Simulation summary

LuIn8As9 (Cm), intermediate pair
functional: rev-vdW-DF2
remark: doubtful: it includes the strain energy of another functional's geometry
interaction energy of the pair (negative for attraction): -0.032 eV

Nb3Rh (Fm-3m), neutral rhodium vacancy, 32-site supercell, μ_Nb at the Nb-rich limit
functional: optPBE-vdW
remark: doubtful: it includes the strain energy of another functional's geometry
defect formation energy: 2.41 eV